According to PBE, Pd₄SrBaP₄ [C2/m] has a crystal density of 6.922 g/cm³, a nearest-neighbor distance averaged over all atoms of 2.564 Å, a cell length a of 10.75 Å, a b-axis length of 4.333 Å, a cell parameter along the c axis of 8.713 Å and a lattice parameter β (conventional cell) of 113.7 degrees.
At the SevenNet-l3i5 (machine-learned potential) level, tungsten phosphide (WP) [P6̄m2] (ε_[112̄0] = -2%, uniaxial) shows a strain energy Es of 2.717 meV/atom and a uniaxial stress σ (positive in tension) of -2.986 GPa.
According to r2SCAN, Al₂In₃YN₆ [Cm] (with the lattice vectors of YSc₃Al₂N₆) has a computed minimum direct energy gap of 1.984 eV.
At the LDA level, Ba3Sn2As4 [P21/c] (+3.6% uniaxial strain along [001]) shows a first-shell Sn bond distance (max.) of 2.798 Å and a strain averaged over the two transverse directions of -1.069 %.